First-principles data

According to RPBE + a wind-force scattering model, the hop of a single V impurity into an adjacent Ru vacancy in Ru (space group P6₃/mmc) (jump vector (1, 1, 0) in fractional coordinates, jump length 2.7 Å) (remark: the same calculation in r2SCAN missed its lab check; its sign is often wrong in transition metals) has an electron-wind coefficient K = Z*_wind ρ for current along the jump (negative for a push along the electron flow) of 135 micro-ohm cm.